optB88-vdW//rev-vdW-DF2 predicts that the surface reaction HCOOH_ads → HCOO_ads + H_ads on Mo(110) with 1.7 × 10¹⁴ cm⁻² of preadsorbed (CH3)3CN (cell cross-section 1.75 nm^2) (remark: not checked against measurements) has an energy of reaction with all species adsorbed separately of -1.24 eV.
ωB97M-V//r2SCAN+rVV10 gives the reaction O-H* + FeCp2 → O-Fe(C5H5)* + CpH (first ligand exchange) on α-cristobalite SiO2(101) terminated by 4.9 non-geminal single silanol groups per nm² (periodic surface cell, 1.63 nm²) (remark: not checked against measurements; the path was followed in a higher electronic state) an energy of reaction from isolated reactants to adsorbed products, before any product desorbs of 0.44 eV and an energy needed to release the adsorbed product into the gas phase of 0.17 eV.
RPBE//rev-vdW-DF2 gives the decomposition of chemisorbed or physisorbed SiHCl to surface-bound SiH and Cl on Si/Ti-terminated Ti5Si3(0001) (remark: not checked against measurements; the program warned about an electronic state) an energy of reaction with all species adsorbed separately of -0.89 eV.
HSE06-D3(BJ)//r2SCAN+rVV10 predicts that the etch step *OH + *OH → *O + H2O(g) (H2O forming from OH and a neighbouring OH; once the site has reacted with 2 HF) on adsorbate-free wurtzite-type ZnO(10-10) (supercell cross-section 1.34 nm²) (remark: not checked against measurements; the initial surface may have a lower form) has a reaction energy (products separated) of 2.23 eV and a reaction energy to the adsorbed products, before desorption of 0.50 eV.
optB88-vdW//rev-vdW-DF2 predicts that the SiClOCH3* → CH3O* + SiCl* step on the Si-terminated ZrSi2(021) slab (bulk axes ordered c < a < b) (remark: not checked against measurements) has an energy of reaction with all species adsorbed separately of -0.67 eV.
r2SCAN on r2SCAN+rVV10 geometries gives the reaction Ga-O + H2O → Ga-OH + H-O of one molecule with one Ga-O bond in amorphous InGaZnO4 network (at a representative 1.84 Å Ga–O bond, with the attacked Ga coordinated by 4 O, and the leaving O by 2 Ga and 1 Zn at 115° and 122° to that bond) (remark: the same calculation in r2SCAN+rVV10 missed its lab check on reaction energies; a learned potential made the glass; other bonds change too; the search is unsure in glasses with a metal; the attacked bond doesn't fully break) a reaction energy relative to the gas-phase molecule and the pristine glass (negative = exothermic) of 1.05 eV.
rev-vdW-DF2 predicts that the reaction Al(C2H5)2* + CuI* → Al(C2H5)2I* + Cu* on Al/Cu-terminated θ-CuAl2(101) (remark: this method puts whole depositions too far uphill; a bond is so stretched that an adsorbate may be little more than its pieces) has an energy of reaction with all species adsorbed separately of -0.19 eV.
RPBE//rev-vdW-DF2 predicts that the reaction N2H4* + F* → NH2NH* + HF* on Ir(211) precovered with 12.8 F per nm² (cell cross-section 1.09 nm^2) (remark: not checked against measurements; the layer rearranges into a higher form than its reference, and a lower one may exist; an adsorbed state may be short-lived) has an energy of reaction with all species adsorbed separately of 0.63 eV.
optB88-vdW//rev-vdW-DF2 predicts that the reaction H2O* → OH* + H* on Ru(10-15) precovered with 0.6 p-cymene per nm² (1.69 nm² cell, cymene: p-cymene) (remark: not checked against measurements; the search may have missed a lower arrangement of the layer) has an energy of reaction with all species adsorbed separately of -0.87 eV.
r2SCAN+rVV10//rev-vdW-DF2 predicts that the decomposition of chemisorbed or physisorbed Hf(NH3)Br3 to surface-bound Hf(NH2)Br3 and H on Hf/N-terminated HfN(100) (remark: this method puts whole depositions too far uphill) has an energy of reaction with all species adsorbed separately of -1.97 eV.
rev-vdW-DF2 gives the reaction Rh(cyclo[CCHCHCHCH])* → Rh* + cyclo[CCHCHCHCH]* on Si-terminated MnP-type RhSi(011) (axes b < a < c) precovered with 15.2 Si per nm² (cell cross-section 1.58 nm^2) (remark: this method puts whole depositions too far uphill; the surface itself rearranges; an adsorbed state may be short-lived) an energy of reaction with all species adsorbed separately of 0.48 eV.
RPBE//rev-vdW-DF2 predicts that the H-transfer step from adsorbed CHCHCCHCH to the Rh(100) surface, CHCHCCHCH* → CHCHCCHC* + H* (remark: not checked against measurements) has an energy of reaction with all species adsorbed separately of 0.43 eV.